a single W adatom on Cu(111) with Zr in a quarter of its top layer; transition-state theory on RPBE with r2SCAN+rVV10's prefactor (remark: not checked against measurements; the adatom is metastable, as it's lower once it enters or rearranges the surface; the added element's arrangement is assumed; only a scale, as the barrier is under 3 kT); per-path rate constant for hopping in the lowest-barrier direction at 250 °C: 9.4e+10 s⁻¹; per-path rate constant for hopping in the lowest-barrier direction at 400 °C: 1.7e+11 s⁻¹